L21 ScCu2In, +2% biaxial strain in the (001) plane, other dimensions held by CHGNet 0.3.0 (machine-learned potential) (remark: without LO-TO splitting) → maximum zone-center phonon frequency (no LO-TO splitting) 142 1/cm